DFT results

* MnCu3Al2 in Cmmm, at 8 GPa: DFT-PBEsol magnetic moment 0.4 μB per atom
* TiFe2Zn in P4/mmm: DFT-r2SCAN (remark: doubtful) magnetic moment 0.8 μB per atom
* Ti$_2$Mn$_2$Ir$_2$GaAl in P-4m2, tetragonal: DFT (LDA) magnetic moment 0.2 μB per atom
* Be$_5$Fe in F-43m, cubic, under uniaxial strain of +3% in the [001] direction, other dimensions fixed: TM magnetic moment 0.3 μB per atom
* VAu$_3$ in P6$_3$/mmc, hexagonal: DFT (LDA) (remark: not the ground state) magnetic moment 0.6 μB per atom
* GdSn$_3$ in P4/mmm, tetragonal, [110] axis strained uniaxially by -1.5%: PBEsol+U magnetic moment 0.0 μB per atom
* NiVO$_4$ in P2/c, monoclinic, [010] axis strained uniaxially by -0.75%: DFT-PBEsol magnetic moment 0.2 μB per atom
* Cu4P6N12O in I-43m: BEEF-vdW magnetic moment 0.2 μB per atom
* FeCoPd$_4$Ni$_{10}$ in C2/m, monoclinic, [010] axis strained uniaxially by +0.5%: DFT-PBEsol magnetic moment 0.7 μB per atom
* NpNi2Si2 in I4/mmm, +2.25% biaxial strain in the (110) plane, other dimensions held: mBEEF magnetic moment 0.1 μB per atom
* cesium manganese bromide in P6$_3$/mmc, hexagonal: BEEF-vdW (remark: not the ground state) magnetic moment 1.0 μB per atom
* PdCo2Pt5Ni2 in P2/m, +2% uniaxial strain along [100]: DFT-PBEsol magnetic moment 0.7 μB per atom
* CsUTiTe$_5$ in Pmma, orthorhombic: DFT-r2SCAN magnetic moment 0.3 μB per atom
* ZrCrSb in Pnma, orthorhombic, [010] axis strained uniaxially by +0.8%: DFT-PBEsol magnetic moment 0.0 μB per atom
* HfMn$_2$Zn$_3$ in P4/mmm, tetragonal: DFT (LDA) magnetic moment 0.0 μB per atom
* Y$_3$Co$_7$Au$_2$ in R-3m, rhombohedral: DFT-r2SCAN magnetic moment 0.8 μB per atom
* PuO in R-3m, rhombohedral, [1-100] axis strained uniaxially by +0.8%: DFT-r2SCAN magnetic moment 0.0 μB per atom
* TiAu$_6$Zn in P4/mmm, tetragonal: MGGAC magnetic moment 0.2 μB per atom
* CoPd$_3$Pt$_3$ in R3m, rhombohedral: DFT-PBEsol magnetic moment 0.4 μB per atom
* La2NiVO6 in R-3, at 4.5 GPa: DFT (LDA) magnetic moment 0.1 μB per atom
* CuCo5 in C2/m: DFT (LDA) magnetic moment 1.3 μB per atom
* BaEuAg$_2$Cu$_2$Ge$_4$ in C222, orthorhombic, [001] axis strained uniaxially by -1%: DFT-HSE06 magnetic moment 0.7 μB per atom
* HfZr2VS8 in C222: DFT-PBEsol magnetic moment 0.1 μB per atom
* InNiF6 in R-3, spins alternating (10-11) planes: HSEsol magnetic moment 0.0 μB per atom
* Fe$_3$Co$_3$Pt$_2$ in Fmmm, orthorhombic, under biaxial strain of -1.5% in the (010) plane: DFT-r2SCAN (remark: doubtful: it relaxed to a cell whose proportions differ from the given one's by over 8%) magnetic moment 2.0 μB per atom
* TiNi7 in P-6m2: vdW-DF2 magnetic moment 0.1 μB per atom
* HfZrPtCo in F-43m, cubic: WC magnetic moment 0.2 μB per atom
* CrSn$_2$ in P6$_2$22, hexagonal, under biaxial strain of -0.75% in the (0001) plane: v2-sregTM magnetic moment 0.8 μB per atom
* Rh$_4$CoNiZn$_6$ in I4/mmm, tetragonal: DFT-PBEsol magnetic moment 0.1 μB per atom
* Mn$_3$FeAl$_4$ in P4/mmm, tetragonal, [001] axis strained uniaxially by -4.5%: DFT (LDA) magnetic moment 0.7 μB per atom
* Fe$_4$CoNi$_3$ in P4mm, tetragonal, +3% equibiaxial strain in (100), other strain components zero: DFT-PBEsol magnetic moment 1.7 μB per atom
* Hf$_2$Ni$_{21}$C$_6$ in Fm-3m, cubic: DFT-PBE magnetic moment 0.0 μB per atom